Simulation summary

Crystal & Case & Theory & Remark & Result \\
\hline
gas-phase reaction SiCl3(OiPr) → SiCl3(OH) + propene & - & ωB97M(2)//PBE0-D3(BJ) & not checked against measurements & reaction enthalpy at 298 K 71.8 kJ/mol \\
the gas-phase ligand exchange Rh(CH2CHCH2)(CO)2 + Si2H6 → RhH(CO)2 + CH2CHCH2SiH2SiH3 & - & r2SCAN-D4//ωB97X-D3(BJ) & not checked against measurements & reaction enthalpy at 298 K 129.4 kJ/mol \\
the gas-phase reaction Ru(chd)(CO)2 + cyclo[NHSiH2NHSiH2] → RuH(cyclo[NSiH2NHSiH2])(chd)(CO)2 & second reactant: a molecular model of a silazane ring of two Si; surface modeled: silicon nitride; chd: 1,3-cyclohexadiene & r2SCAN-D4//ωB97X-D3(BJ) & not checked against measurements; the pair has a much lower bound form, so the molecule may stay on the site instead; a structure keeps a stray imaginary mode; the path may end in a higher isomer of the product & reaction enthalpy at 298 K 18.5 kJ/mol \\
gas-phase reaction Al(N(CH3)2)2(dmap) → Al(N(CH3)2)2 + dmap & dmap: 1-dimethylamino-2-propoxide & ωB97M-V//PBE0-D3(BJ) & not checked against measurements & reaction enthalpy at 298 K 581.1 kJ/mol \\
gas-phase protolysis Ru(C2H5)Cp(CO)2 + N2H4 → Ru(NH2NH)(C2H5)(CO)2 + CpH & - & ωB97M-V//ωB97X-D3(BJ) & this method missed its lab check on transition metals' reaction enthalpies & reaction enthalpy at 298 K 145.2 kJ/mol; Gibbs energy of reaction at 100 °C and 1 bar 139.7 kJ/mol; Gibbs energy of reaction at 200 °C and 1 bar 138.0 kJ/mol; Gibbs energy of reaction at 300 °C and 1 bar 136.3 kJ/mol; Gibbs energy of reaction at 400 °C and 1 bar 134.5 kJ/mol \\
gas-phase formation of CH₃Si(CH₃)₂SiH₃ and SiH₃Cl from SiCl(CH₃)₃ and Si₂H₆ by silylation & - & PW6B95-D3(BJ)//ωB97X-D3(BJ) & not checked against measurements & reaction enthalpy at 298 K 30.5 kJ/mol \\
gas-phase reaction Zn(C2H5)I → ZnHI + C2H4 & - & ωB97M(2)//PBE0-D3(BJ) & not checked against measurements & reaction enthalpy at 298 K 110.5 kJ/mol \\
gas-phase reaction MoCl4(thf)2 + SiH4 → MoHCl3(thf)2 + SiH3Cl & thf: tetrahydrofuran & ωB97M-V//PBE0-D3(BJ) & not checked against measurements & reaction enthalpy at 298 K 33.5 kJ/mol; Gibbs energy of reaction at 298 K and 1 bar 22 kJ/mol; Gibbs energy of reaction at 500 K and 1 bar 15 kJ/mol; Gibbs energy of reaction at 700 K and 1 bar 8 kJ/mol \\
the gas-phase reaction SiCl(CH3)3 + cyclo[NHSiH2NHSiH2] → Si(CH3)3(NHSiH2NHSiH2Cl) & second reactant: a molecular model of a silazane ring of two Si; surface modeled: silicon nitride & PW6B95-D3(BJ)//ωB97X-D3(BJ) & not checked against measurements; a structure keeps a stray imaginary mode & reaction enthalpy at 298 K -88.1 kJ/mol \\
the gas-phase reaction Rh(EtCp)(chd) → Rh(chd) + EtCp & chd: 1,3-cyclohexadiene & CCSD(T)//PBE0-D3(BJ) & not checked against measurements; a structure keeps a stray imaginary mode & reaction enthalpy at 298 K 473.7 kJ/mol \\
gas-phase reaction RuOF2 → RuOF + F & - & ωB97M(2)//PBE0-D3(BJ) & not checked against measurements; a ground state's spin is unsure & reaction enthalpy at 298 K 410.5 kJ/mol \\
the gas-phase reaction B(NEtMe)3 + HF → BF(NEtMe)2 + HNEtMe & - & ωB97M-V//PBE0-D3(BJ) & not checked against measurements & reaction enthalpy at 298 K -64.1 kJ/mol; Gibbs energy of reaction at 298 K and 1 bar -80 kJ/mol; Gibbs energy of reaction at 500 K and 1 bar -91 kJ/mol; Gibbs energy of reaction at 700 K and 1 bar -102 kJ/mol \\